Pd4MgAl3 (space group Im-3m) / PBEsol / formation energy -0.87 eV/atom
LiB6C (space group Amm2) / WC (remark: doubtful: it includes the strain energy of another functional's geometry) / formation energy -0.26 eV/atom